Formula; Symmetry; Case; Method; Result
Cd1 Ni2; Pnma; -; PBEsol+DMFT; "largest long-lived d-shell local moment in the paramagnetic state 0.227 μ_B; largest equal-time local magnetic moment of any d shell 0.969 μ_B; quasiparticle mass renormalization 2.017"
Cu1 O6 Sr3 Ti1; C2/c; -; PBEsol+DMFT; "largest long-lived d-shell local moment in the paramagnetic state 0.833 μ_B; largest equal-time local magnetic moment of any d shell 0.935 μ_B"
Co4 Ni1 Pd3; R3̄m; -; PBEsol+DMFT; "largest long-lived d-shell local moment in the paramagnetic state 1.646 μ_B; largest equal-time local magnetic moment of any d shell 1.904 μ_B; quasiparticle mass renormalization 4.923"
Ti2Sb2TeSe; Imm2; -; PBEsol+DMFT; "largest long-lived d-shell local moment in the paramagnetic state 0.080 μ_B; largest equal-time local magnetic moment of any d shell 1.610 μ_B; quasiparticle mass renormalization 1.122"
Co1 Ni1 Sb4 V2; P3̄m1; ε_biax = +1.5% in the (0001) plane; PBEsol+DMFT; "largest long-lived d-shell local moment in the paramagnetic state 0.850 μ_B; largest equal-time local magnetic moment of any d shell 2.179 μ_B; quasiparticle mass renormalization 1.640"
Co4 Ir1 Ta1; F4̄3m; ε_biax = -0.75% in the (001) plane; PBEsol+DMFT; "largest long-lived d-shell local moment in the paramagnetic state 0.517 μ_B; largest equal-time local magnetic moment of any d shell 1.515 μ_B; quasiparticle mass renormalization 1.713"
TiCo4Ge3; I4/mmm; -; PBEsol+DMFT; "largest long-lived d-shell local moment in the paramagnetic state 0.353 μ_B; largest equal-time local magnetic moment of any d shell 1.580 μ_B; quasiparticle mass renormalization 1.611"
Fe1 Ni3; I4/mmm; constrained to the FePd₃ lattice; PBEsol+DMFT; "largest long-lived d-shell local moment in the paramagnetic state 2.828 μ_B; largest equal-time local magnetic moment of any d shell 2.952 μ_B"
Al6 Ge2 Mn1; P6̄2m; -; PBEsol+DMFT; "largest long-lived d-shell local moment in the paramagnetic state 0.495 μ_B; largest equal-time local magnetic moment of any d shell 1.898 μ_B; quasiparticle mass renormalization 1.467"
FeTlO3; R-3; +0.75% shear strain between [1-100] and [11-20]; PBEsol+DMFT; "largest long-lived d-shell local moment in the paramagnetic state 2.820 μ_B; largest equal-time local magnetic moment of any d shell 3.093 μ_B"
ordered MoIn₀.₅Ga₀.₅O₄; Imm2; at 5 GPa; PBEsol+DMFT; "largest long-lived d-shell local moment in the paramagnetic state 1.338 μ_B; largest equal-time local magnetic moment of any d shell 1.940 μ_B"
Te2 V1; R3m; at 1 GPa; PBEsol+DMFT; "largest long-lived d-shell local moment in the paramagnetic state 0.753 μ_B; largest equal-time local magnetic moment of any d shell 2.014 μ_B; quasiparticle mass renormalization 1.747"
Cu3 Ti2; I4/mmm; -; PBEsol+DMFT; "largest long-lived d-shell local moment in the paramagnetic state 0.383 μ_B; largest equal-time local magnetic moment of any d shell 1.703 μ_B; quasiparticle mass renormalization 1.374"
RhPdO2; R-3m; -1.6% uniaxial strain along [0001]; PBEsol+DMFT; "largest long-lived d-shell local moment in the paramagnetic state 0.085 μ_B; largest equal-time local magnetic moment of any d shell 1.036 μ_B; quasiparticle mass renormalization 1.267"
Li1 Ni2; Pnma; constrained to the MgNi₂ lattice; PBEsol+DMFT; "largest long-lived d-shell local moment in the paramagnetic state 0.374 μ_B; largest equal-time local magnetic moment of any d shell 1.012 μ_B; quasiparticle mass renormalization 2.773"
ordered Ta₀.₆₂₅Nb₀.₃₇₅; P4/mmm; -; PBEsol+DMFT; "largest long-lived d-shell local moment in the paramagnetic state 0.162 μ_B; largest equal-time local magnetic moment of any d shell 1.736 μ_B; quasiparticle mass renormalization 1.048"
Co1 Fe1 Ni4 Pt2; P4̄m2; -; PBEsol+DMFT; "largest long-lived d-shell local moment in the paramagnetic state 2.641 μ_B; largest equal-time local magnetic moment of any d shell 2.845 μ_B"
C₁₀H₁₄FeN₄O₁₂; P1̄; -; PBEsol+DMFT; "largest long-lived d-shell local moment in the paramagnetic state 3.857 μ_B; largest equal-time local magnetic moment of any d shell 3.880 μ_B"
Co3 Ni2; I4/mmm; constrained to the Rh₂Co₃ lattice; PBEsol+DMFT; "largest long-lived d-shell local moment in the paramagnetic state 1.272 μ_B; largest equal-time local magnetic moment of any d shell 1.770 μ_B; quasiparticle mass renormalization 3.369"
B4 Fe3 Mn1; Pmm2; -; PBEsol+DMFT; "largest long-lived d-shell local moment in the paramagnetic state 1.338 μ_B; largest equal-time local magnetic moment of any d shell 2.276 μ_B; quasiparticle mass renormalization 2.828"
Cr1 Ir4 V3 Zr8; Pm3̄m; -; PBEsol+DMFT; "largest long-lived d-shell local moment in the paramagnetic state 1.929 μ_B; largest equal-time local magnetic moment of any d shell 2.547 μ_B"
Ti5W4Al; P4/mmm; -; PBEsol+DMFT; "largest long-lived d-shell local moment in the paramagnetic state 0.158 μ_B; largest equal-time local magnetic moment of any d shell 1.618 μ_B; quasiparticle mass renormalization 1.075"
V3Se2Te4; P3m1; on the lattice of Mo3Se2Te4; PBEsol+DMFT; "largest long-lived d-shell local moment in the paramagnetic state 0.762 μ_B; largest equal-time local magnetic moment of any d shell 2.001 μ_B; quasiparticle mass renormalization 1.702"
Ba1 Mn1 Ni1 P2; I4̄m2; [001], [100] shear strain component = +3%; PBEsol+DMFT; "largest long-lived d-shell local moment in the paramagnetic state 0.641 μ_B; largest equal-time local magnetic moment of any d shell 2.083 μ_B; quasiparticle mass renormalization 1.441"